Calculated properties

## Ba2ZrTiO6 (space group P4/mmm)
r²SCAN+SOC results
volume per atom: 13.8 Å³ per atom

## L11 PtCu (space group #166)
GGA-PBE results
remark: doubtful
N(E) within ~0.2 eV of E<sub>F</sub>: 0.438 states/eV per atom

## tetragonal GeBiGaS<sub>4</sub> (space group #119)
r²SCAN results
remark: doubtful
N(E) within ~0.2 eV of E<sub>F</sub>: 0.062 states/eV per atom

## trigonal Ta<sub>3</sub>Pb<sub>3</sub>C<sub>4</sub>Ge<sub>2</sub> (space group #156)
DFT-LDA results
remark: doubtful
N(E) within ~0.4 eV of E<sub>F</sub>: 0.529 states/eV per atom